Computed values

compound	space group	case	theory	remark	result
monoclinic HfO2	-	Ir substituting for Hf (IrHf), charge -2, spin 1/2, about C1 symmetry, nucleus: O with 1 Ir at 1.99 Å and 3 Hf at 2.11 to 2.25 Å, 1.99 Å from the atom with the most spin	DD-PBE0 on HSE06 geometries	this charge is never the stable one	Fermi contact hyperfine coupling a_iso of ¹⁷O -6.71 MHz; anisotropic ¹⁷O hyperfine coupling constant b (A∥ = a + 2b) -9.63 MHz; oxygen-17 quadrupole coupling constant (QCC) -2.49 MHz; atomic spin population (Voronoi partitioning) 0.063 electrons
α-Al2O3	R-3c	Y substituting for Al complexed with H at an interstitial site (Y_{Al}–H_{i}), charge 0, spin 1/2, about C1 symmetry, nucleus: O with 4 Al at 1.87 to 2.01 Å and 1 H at 2.01 Å, 2.01 Å from the atom with the most spin	HSE06	this charge is never the stable one	Fermi contact hyperfine coupling a_iso of ¹⁷O -43.2 MHz; anisotropic ¹⁷O hyperfine coupling constant b (A∥ = a + 2b) -10.0 MHz; oxygen-17 quadrupole coupling constant (QCC) 2.13 MHz; EFG asymmetry parameter η 0.45; atomic spin population (Voronoi partitioning) 0.055 electrons; PAW-sphere s spin population of the atom 0.005 electrons
monoclinic O2Zr	-	Cr substituting for Zr (CrZr), charge -2, spin 2, about C1 symmetry, nucleus: O with 3 Zr at 2.06 to 2.18 Å, 2.8 Å from the atom with the most spin	r2SCAN on HSE06 geometries	in a test radical the isotropic part was over 25% off the all-electron value	Fermi contact hyperfine coupling a_iso of ¹⁷O -4.49 MHz; anisotropic ¹⁷O hyperfine coupling constant b (A∥ = a + 2b) -0.90 MHz
HfO4Zr	Pc	Mg substituting for Hf complexed with H at an interstitial site (Mg_{Hf}–H_{i}), polar orthorhombic phase, Hf and Zr in alternate (001) planes, charge 0, spin 1/2, about C1 symmetry, nucleus: O with 2 Hf at 2.02 to 2.22 Å and 1 Zr at 2.17 Å, 2.59 Å from the atom with the most spin	PBEsol on HSE06 geometries	this charge is never the stable one	Fermi contact hyperfine coupling a_iso of ¹⁷O -10.0 MHz; anisotropic ¹⁷O hyperfine coupling constant b (A∥ = a + 2b) -18.6 MHz; oxygen-17 quadrupole coupling constant (QCC) 1.74 MHz; atomic spin population (Voronoi partitioning) 0.118 electrons
monoclinic Ga2O3	-	C substituting for O complexed with Ti substituting for Ga (CO–TiGa), charge 0, spin 1/2, on the Ga site with 6 O at a mean 2.00 Å and the O site with 3 Ga at a mean 1.87 Å, about Cs symmetry, nucleus: O with 3 Ga at 1.84 to 1.96 Å, 3.02 Å from the atom with the most spin	r2SCAN on HSE06 geometries	this charge is never the stable one; in a test radical the isotropic part was over 25% off the all-electron value	Fermi contact hyperfine coupling a_iso of ¹⁷O -9.66 MHz; anisotropic ¹⁷O hyperfine coupling constant b (A∥ = a + 2b) -4.41 MHz